{"formula": "tetragonal copper scandium selenide CuSc₅Se₄", "sg": "I4/m", "xc": "HSE", "remark": "without scattering by electrons; metallic, and in good metals electrons carry most of the heat; the lattice part leaves out scattering by electrons, so may be too high", "BTE-calculated a-axis lattice thermal conductivity κL at T = 300 K at the HSE06 level [W m-1 K-1]": 13.29, "κ_lat along the b axis at 300 K from the phonon Boltzmann equation in HSE06 [W m-1 K-1]": 13.29, "lattice thermal cond. κ_latt ∥ c (T = 300 K, HSE06, Boltzmann eq.) [W m-1 K-1]": 17.70, "HSE06-BTE average κ_lat at 300 K with no isotope scattering [W m-1 K-1]": 15.41, "phonon thermal conductivity in the direction of highest conductivity at 300 K from HSE06 Boltzmann transport calculations [W m-1 K-1]": 17.70}
{"formula": "karrooite (magnesium dititanate)", "xc": "HSE", "BTE-calculated a-axis lattice thermal conductivity κL at T = 300 K at the HSE06 level [W m-1 K-1]": 10.81, "κ_lat along the b axis at 300 K from the phonon Boltzmann equation in HSE06 [W m-1 K-1]": 9.15, "lattice thermal cond. κ_latt ∥ c (T = 300 K, HSE06, Boltzmann eq.) [W m-1 K-1]": 9.76, "mean free path above which phonons carry half of the heat at 300 K (Boltzmann transport, HSE06) [nm]": 70.9, "HSE06-BTE average κ_lat at 300 K with no isotope scattering [W m-1 K-1]": 9.94, "relative weight of the four-phonon channel in the scattering of phonons that carry heat, from HSE06-based Boltzmann transport at 300 K [%]": 7.2}
{"formula": "alpha-silver gallate", "sg": "R-3m", "xc": "HSE", "BTE-calculated a-axis lattice thermal conductivity κL at T = 300 K at the HSE06 level [W m-1 K-1]": 19.04, "κ_lat along the b axis at 300 K from the phonon Boltzmann equation in HSE06 [W m-1 K-1]": 19.04, "lattice thermal cond. κ_latt ∥ c (T = 300 K, HSE06, Boltzmann eq.) [W m-1 K-1]": 28.43, "mean free path above which phonons carry half of the heat at 300 K (Boltzmann transport, HSE06) [nm]": 44.5, "HSE06-BTE average κ_lat at 300 K with no isotope scattering [W m-1 K-1]": 22.45, "relative weight of the four-phonon channel in the scattering of phonons that carry heat, from HSE06-based Boltzmann transport at 300 K [%]": 14.2}
{"formula": "tetragonal barium hafnium titanium oxide Ba₂HfTiO₆", "sg": "P4mm", "xc": "HSE", "BTE-calculated a-axis lattice thermal conductivity κL at T = 300 K at the HSE06 level [W m-1 K-1]": 6.31, "κ_lat along the b axis at 300 K from the phonon Boltzmann equation in HSE06 [W m-1 K-1]": 6.31, "lattice thermal cond. κ_latt ∥ c (T = 300 K, HSE06, Boltzmann eq.) [W m-1 K-1]": 6.01, "mean free path above which phonons carry half of the heat at 300 K (Boltzmann transport, HSE06) [nm]": 18.5, "HSE06-BTE average κ_lat at 300 K with no isotope scattering [W m-1 K-1]": 6.24, "relative weight of the four-phonon channel in the scattering of phonons that carry heat, from HSE06-based Boltzmann transport at 300 K [%]": 7.6}